Simulation summary

methylated amorphous SiO2 with 2.8 Si-CH3/nm² and 1.4 OH/nm² (model of SiOCH), reaction tBuCOOH → C5H10O2(CH3)* (in which the surface's Si-C bond parts, with what it took from the surface in brackets; tBuCOOH = pivalic acid), 1.45 nm² periodic slab model; r²SCAN+rVV10 (remark: one patch of a glass that a learned potential made; the slab may have a lower form); Bader charge of the reacting Si atom at the transition state: 3.28 e; Bader charge of the reacting O atom at the transition state: -1.40 e
β-Si3N4(0001) terminated with 6.0 NH2/nm² and 6.0 NH/nm², etch step (*N)2(*NH)SiF + H2O(g) + H2O(g) → (*N)2SiF(OH)···*NH2 + H2O(g) (H2O adding across the Si-N back bond (to *NH), with a second H2O as the proton's relay), in-plane supercell area: 1.50 nm2; r²SCAN+rVV10; Bader charge of the reacting Si atom at the transition state: 3.25 e; Bader charge of the reacting N atom at the transition state: -1.74 e
bare Ru(0001), reaction F* + SiF3* → SiF4 (ligand's removal by a reducing agent's fragment; following SiF4 → SiF3* + F*; the grafted Si is bonded to three Ru of the surface), 1.01 nm² cell; r²SCAN+rVV10; Bader charge of the reacting Si atom at the transition state: 2.49 e